Calculated properties

[r2SCAN] intermetallic CaNi2Zn9 (No. 141): calculated band gap = 0.00 eV
[r2SCAN] Ti3Co2Ga3 (P-62m): calculated band gap = 0.00 eV
[r2SCAN] intermetallic La2Ir2In (No. 127): calculated band gap = 0.00 eV
[r²SCAN+rVV10] sodium thallium protactinium chloride NaTlPaCl6 (No. 163): calculated band gap = 1.31 eV
[HSE06] potassium tetrachlorogallate (KGaCl4) (No. 62): calculated band gap = 6.03 eV
[r2SCAN] Sc2CoPt9 (P4/mmm): calculated band gap = 0.00 eV
[HSE06] PbFePa2O8 (I-4): calculated band gap = 0.00 eV
[r2SCAN] cesium iridium tantalum oxide CsIrTaO6 (No. 74): calculated band gap = 0.38 eV
[HSE06] TlRuS2O8 (No. 12): calculated band gap = 2.40 eV
[r²SCAN+U] barium neptunium oxide BaNp4O12 (No. 12): calculated band gap = 1.45 eV
[HSE06] cesium plutonium oxide Cs2PuO5 (No. 123): calculated band gap = 2.25 eV
[HSE06] CsRbAgSb (Ama2): calculated band gap = 1.82 eV